Simulation summary

At the DFT (r2SCAN) level, tetragonal Pd-Cu-Be compound Pd₃CuBe₂ in P4/mmm shows an interband contribution to ε2 at 3 eV of 11 and an interband contribution to ε2 at 5 eV of 4.9.

According to DFT (r2SCAN), MgTa3B8 in P6/mmm has an interband contribution to ε2 at 0.5 eV of 72, an interband contribution to ε2 at 0.75 eV of 55, an interband contribution to ε2 at 1 eV of 50, an interband contribution to ε2 at 1.25 eV of 43, an interband contribution to ε2 at 1.5 eV of 25 and an interband contribution to ε2 at 2 eV of 17.

According to DFT (r2SCAN), orthorhombic La-Mg-Pd compound LaMg₅Pd₂ in Immm has an interband contribution to ε2 at 0.5 eV of 107, an interband contribution to ε2 at 0.75 eV of 61, an interband contribution to ε2 at 1 eV of 37, an interband contribution to ε2 at 1.25 eV of 26, an interband contribution to ε2 at 1.5 eV of 17 and an interband contribution to ε2 at 2 eV of 10.

According to DFT (r2SCAN), rhombohedral Sr₂Pt₆AlP (strontium platinum aluminum phosphide) in R3̄m has an interband contribution to ε2 at 0.5 eV of 61, an interband contribution to ε2 at 0.75 eV of 36, an interband contribution to ε2 at 1 eV of 24, an interband contribution to ε2 at 1.25 eV of 18, an interband contribution to ε2 at 1.5 eV of 16 and an interband contribution to ε2 at 2 eV of 17.